r²SCAN gives a CaIn3Bi2(0 0 1) slab (#15) (13.2 Å slab) a density of states within about 0.2 eV of the Fermi energy of 0.307 states/eV per atom. HISS+SOC gives a ScPtPdIn(1 1 0) slab (#216) (4.6 Å slab) (remark: doubtful) a density of states within about 0.2 eV of the Fermi energy of 0.389 states/eV per atom.